## GaN, Mg_Ga-Be_Ga complex, total magnetic moment 0 μB for q = 0 and 1 μB for q = -1
HISS results
remark: one charge is never the lowest (negative U); the spin is unsure
mass-weighted lattice relaxation ΔQ between the 0 and -1 charge states: 5.53 amu^½ Å
maximum displacement of any atom between the q = 0 and q = -1 geometries: 0.80 Å

## Ir [Fm-3m], Os migration by the vacancy mechanism, on Ir's site, paired with a vacancy of Ir
optB86b-vdW on r2SCAN geometries results
remark: not checked against measurements
migration barrier in all three dimensions: 3.12 eV
maximum saddle-point energy of the dopant-moving jumps, with the lowest dopant–vacancy pair as zero: 3.12 eV
vacancy–solute binding energy, positive for attraction: -0.01 eV

## hydroxylated β-Ga₂O₃(010) at a terminal OH coverage of 5.8 nm⁻² and a bridging OH coverage of 5.8 nm⁻², surface O atom (bonded to 2 Ga, and to Zr of the adsorbate; 1.7 Å below the adsorbate-free surface's top heavy atom) beside the adsorbed product of the step O-H* + ZrCl4 → O-ZrCl3* + HCl, 0.73 nm⁻² coverage
r2SCAN+rVV10 results
remark: the product may have lower forms
min. O-Ga bond distance: 1.85 Å
maximum bond distance r_max(O–Ga): 1.94 Å
substrate–adsorbate bond distance d(O–Zr): 2.06 Å

## thermal ALD of Mo₅Si₃ on Si-terminated Mo₅Si₃(110) using Mo(C₆H₆)₂ and then Si₂H₆, doses: 10 Pa for 2 s then 100 Pa for 10 s, with 5 s purges
a mean-field microkinetic model on RPBE//rev-vdW-DF2 (worse than guessing on published processes) results
remark: this model missed its lab check; the model has no sink for the precursor's carbon, so any that stays limits growth; no growth of Mo5Si3; that may be false, as this functional puts deposition too far uphill
net growth per cycle (GPC) of Mo at 400 °C: 0.00 atoms/nm²
net growth per cycle (GPC) of Si at 400 °C: 0.00 atoms/nm²

## three-coordinate Ge site (all three neighbors Si) close to the interface in SiO₂-covered unstrained Si₀.₇₅Ge₀.₂₅(001), 0.5 Å into the Si0.75Ge0.25 from interface 2, total charge 0, reaction: Ge• + H2O → Ge-OH + H
r2SCAN+rVV10 + transition-state theory with a kT/h prefactor results
remark: one path at one site in one model; the released atom ends up bonded, not free; the reactants have a lower arrangement; not checked against measurements
log₁₀ of the forward reaction rate (s⁻¹) including zero-point energy at 125 °C: 3.6
log₁₀ of the forward reaction rate (s⁻¹) including zero-point energy at 400 °C: 7.6

## fluorine transfer from adsorbed SiClF to the Si-terminated HfSi(210) surface (b < c < a setting) to form adsorbed SiCl
harmonic transition-state theory on r2SCAN+rVV10//rev-vdW-DF2 results
remark: the same calculation in rev-vdW-DF2 missed its lab check on barriers
base-10 logarithm of the forward reaction rate constant in s⁻¹ at 200 °C: 6.7
base-10 logarithm of the forward reaction rate constant in s⁻¹ at 300 °C: 7.8
base-10 logarithm of the forward reaction rate constant in s⁻¹ at 400 °C: 8.6
common logarithm of the rate constant of the back reaction in s⁻¹ per site, at 300 °C and unit coverages: 6.6

## 4H-SiC, Ru_Si, at the h site of Si, total magnetic moment 0 μ_B for q = 0 and 1 μ_B for q = -1
DD-r2SCAN results
acceptor ionization energy (-1/0): 2.85 eV
(-1/0) acceptor level below the conduction band: 0.65 eV

## amorphous SnO2, reaction Sn-O + NH3 → Sn-NH2 + H-O of one molecule with one Sn-O bond, at one 2.07 Å bond picked as typical, with the attacked Sn bonded to 5 O, and the leaving O to 3 Sn at angles of 113° and 128° to the bond, before the molecule comes
r2SCAN+rVV10 results
remark: a learned potential made the glass
Bader charge on Sn at the site of attack: 2.54 e
QTAIM charge of the leaving O atom: -1.28 e

## otherwise H-covered Si(110), band of the Ge-H stretch of GeH3 bonded to Si (4 modes per cell) at the reacting site after the step Ge2H6(g) → GeH3* + GeH3* (at two top atoms that face each other across a trough (bare Si and bare Si)), 1.3 nm² cell
PBEsol results
remark: not checked against measurements; the product may have lower forms; rough, from few k-points
IR intensity per cell summed over both in-plane directions: 490 km/mol

## cubic In₂O₃, V_O-Sn_In complex, In site with 6 O ligands, mean bond length 2.19 Å, net spin moment 1 μB when the charge is +2 and 0 μB when it is +1
r2SCAN results
remark: one charge is never the lowest (negative U); the pair isn't bound at some charges; such values missed their lab check
lattice relaxation energy in charge state +2, starting from the relaxed structure of charge state +1: 0.70 eV
mean number of phonons emitted (Huang–Rhys factor) on relaxing in charge state +2 from the charge +1 geometry: 31
effective phonon frequency ħΩ for charge state +2 in the +2/+1 configuration coordinate diagram: 17 meV
effective phonon frequency ħΩ for charge state +1 in the +2/+1 configuration coordinate diagram: 18 meV

## α-cristobalite SiO2(101) with 4.9 single silanols per nm², reaction O-H* + AsCl3 → O-AsCl2* + HCl (first ligand exchange), 1.63 nm² cell
HSE06-D3(BJ)//r2SCAN+rVV10 results
lowest unoccupied orbital energy of the slab on the vacuum scale after the step, once any gaseous product has left: -2.18 eV

## decomposition step of surface-bound cyclic C(CH₂CH₃)(SiI₂)CHCHCHCH to cyclic C(CH₂CH₃)(SiI)CHCHCHCH plus adsorbed I on Co/Si-terminated CoSi₂(110)
harmonic transition-state theory on r2SCAN+rVV10//rev-vdW-DF2 results
remark: the same calculation in rev-vdW-DF2 missed its lab check on barriers
base-10 logarithm of the forward reaction rate constant in s⁻¹ at 200 °C: 11.1
base-10 logarithm of the forward reaction rate constant in s⁻¹ at 300 °C: 11.4
base-10 logarithm of the forward reaction rate constant in s⁻¹ at 400 °C: 11.6
common logarithm of the rate constant of the back reaction in s⁻¹ per site, at 300 °C and unit coverages: 8.3

## RhCl(CO)₂ on MnP-type RhSi(011) (axes b < a < c), Si termination, precovered with 7.6 Cl per nm², cell cross-section 1.58 nm^2
optB88-vdW//rev-vdW-DF2 results
remark: the same calculation in rev-vdW-DF2 missed its lab check on clean surfaces; the layer rearranges into a higher form than its reference, and a lower one may exist; an adsorbed state may be short-lived; it may split as it lands
shift in adsorption energy vs. the clean surface (positive if weaker): 1.51 eV

## baddeleyite (ZrO₂), Pd_Zr, spin-polarized, total moment 1 μB at charge state -1 and 0 μB at charge state -2, not the lowest-energy structure but a metastable one at charge state -1
DD-r2SCAN results
remark: such values missed their lab check
lattice relaxation energy in charge state -1, starting from the relaxed structure of charge state -2: 0.95 eV
mean number of phonons emitted (Huang–Rhys factor) on relaxing in charge state -1 from the charge -2 geometry: 42
effective phonon frequency ħΩ for charge state -1 in the -1/-2 configuration coordinate diagram: 18 meV
lattice relaxation energy in charge state -2, starting from the relaxed structure of charge state -1: 1.52 eV
mean number of phonons emitted (Huang–Rhys factor) on relaxing in charge state -2 from the charge -1 geometry: 57
effective phonon frequency ħΩ for charge state -2 in the -1/-2 configuration coordinate diagram: 23 meV

## wurtzite AlN [P63mc], Ca on Al's site next to Mg on Al's site, charge -1, spin 1/2, about Cs symmetry, nucleus: N with 4 Al at 1.86 to 1.91 Å, 2.8 Å from the atom with the most spin, mean of 2 alike
HSE06 results
isotropic part of the nitrogen-14 hyperfine tensor: 4.04 MHz
¹⁴N dipolar HFCC A_dip (A∥ = A_iso + 2A_dip): 2.75 MHz
¹⁴N NQCC: 0.13 MHz
asymmetry of the EFG tensor: 0.43
spin density integrated over the atom's Voronoi cell: 0.046 electrons
s-orbital spin population in the atom's PAW sphere: 0.002 electrons

## polar orthorhombic (Pca21) HfO2 with Y on 6.25% of the cation sites and compensating vacancies on 1.56% of the O sites, (111) film at -1% biaxial strain, one quasi-random Hf30Y2O63 cell, uniform polarization reversal with oxygen crossing the cation planes, through Pbcm
r2SCAN+rVV10 results
cell volume per cation at the saddle point: 32.58 Å³
calculated band gap (at the transition state): 3.80 eV

## β-Si₃N₄, Si_N-Hf_Si complex, charge -2, spin 1/2, on the N site with 3 Si at a mean 1.74 Å, about C1 symmetry, nucleus: Si with 3 N at 1.75 to 1.87 Å and 1 Si at 2.46 Å, 2.46 Å from the atom with the most spin
DD-PBE0 on HSE06 geometries results
remark: the isotropic part lacks core polarization
Fermi-contact hyperfine coupling a for silicon-29: 8.57 MHz
anisotropic ²⁹Si hyperfine constant b (A∥ = a + 2b): -0.95 MHz

## Zn impurity in the Σ19 (116)[11̄0] symmetric tilt boundary of bcc molybdenum, on Mo sites, solute coverage 1.63 atoms/nm²
r2SCAN + Landauer transport results
remark: this method missed its lab check on pure metals' clean boundaries; may not be converged
Δγ_GB (specific resistance change from the clean GB): 0.016 fΩ m²
AR: 0.867 fΩ m²
mean electron reflectance: 51.7 %
conductance per area from the Landauer formula: 0.5961 ×10¹⁵ S/m²

## atomic H adsorbed on Rh(111) precovered with 1.9 hfac per nm², 1.57 nm² cell, hfac: hexafluoroacetylacetonate
rev-vdW-DF2 results
Bader charge on the adsorbate (net): -0.13 e
ΔΦ (after minus before adsorption): 0.00 eV
highest harmonic vibrational frequency of the adsorbate: 1130 cm-1

## gallium on the aluminum site near the Al₂O₃/Al₀.₂₅Ga₀.₇₅N(0001) interface, 2.8 Å into the amorphous Al2O3 from interface 1, the Ga face, (0001), of Al0.25Ga0.75N against Al2O3, at a site bonded to 6 O, Fermi level at the VBM of Al0.25Ga0.75N, against α-Ga and fcc Al
HISS results
remark: one site in one model; a hybrid's energy for a metal is a doubtful reference; not checked against measurements
formation energy of the 0 charge state: 3.40 eV

## cubic Cu₂O [Pn3̄m], V_Cu, spin-polarized, total moment 1 μB at charge state 0 and 0 μB at charge state -1, not the lowest-energy structure but a metastable one at charge state 0
HISS results
remark: such values missed their lab check
full width at half maximum of the emission band at 0 K for electron capture at charge 0: 0.14 eV
spectral width of the emission at T = 0 K (h⁺ capture, initial q = -1): 0.13 eV

## the aqueous cleavage of the Si-Si bond of SiH2F-SiH3 (a cluster model of silicon) by HF2⁻ with NH4⁺, 3 further explicit waters, etchant at 1 mol/L, its parts already together, an alternative to the lowest path found, associative path
LC-ωPBE-D3(BJ)/SMD//B3LYP-D4 results
remark: this method missed its lab check
Gibbs energy of activation at 25 °C taken as the largest increase from the reactants or any preceding minimum: 89.7 kJ/mol

## fluorinated w-ZnO(101̄0) (11.9 F/nm²), ligand transfer F* + HI → I* + HF, which hands I to a top Zn atom (originally bonded to 4 F and 1 O), 1.34 nm^2 surface supercell
RPBE//r2SCAN+rVV10 results
remark: r2SCAN+rVV10 missed its lab check on barriers; a more strongly bound state lies off this path; the surface is metastable, as it has a lower form
largest cumulative energy rise from any state to a later one on the reaction and desorption pathway: 0.51 eV

## HfO₂/Si(001) interface, added N atom (bonded to 2 H at 1.01 to 1.02 Å and 1 Si at 1.73 Å; 0.7 Å into the amorphous HfO2 from the interface) at a Si dangling bond (backed by two Si and one O) with added NH2 (charge 0; 0.4 Å into the amorphous HfO2 from the interface) in a stack
HSE06 ΔSCF results
remark: atoms' shifts narrowly missed their lab check; one small model of the interface
Si-VBM-referenced N 1s binding energy E_b with single-line calibration to experiment: 397.66 eV